{"formula": "Hf2NbVN4", "sg": "Cm", "case": "(010) surface, 6.2 Å film", "xc": "HSE06", "remark": "doubtful: it includes the strain energy of another functional's geometry", "surface energy [J/m²]": 2.67}
{"formula": "GaCdSbSe", "sg": "R3m, rhombohedral", "case": "(112̄0) face, 15.1 Å film", "xc": "r2SCAN", "surface energy [J/m²]": 0.43}